Calculated properties

- Au3 Mn2 Pd2 [C2/m]: r²SCAN (remark: metallic, and in good metals electrons carry most of the heat) ratio of bulk to shear moduli (K/G) 3.09, longitudinal sound velocity 3.91 km/s, transverse wave speed cT 1.86 km/s, mean sound velocity vm 2.09 km/s, Debye temperature θD 247 K, amorphous limit of the lattice thermal conductivity 0.67 W/(m·K)
- Ca9 In3 N2 [P-3m1]: r²SCAN ratio of bulk to shear moduli (K/G) 1.24, longitudinal sound velocity 4.96 km/s, transverse wave speed cT 3.09 km/s, mean sound velocity vm 3.40 km/s, Debye temperature θD 339 K, amorphous limit of the lattice thermal conductivity 0.69 W/(m·K)